## L10 PdZn (space group No. 123)
r2SCAN+rVV10 results
net spin moment: 0.0 μ_B/atom

## GdBi18Sb5Se36 (space group Pm)
r2SCAN+rVV10 results
bulk modulus: 35 GPa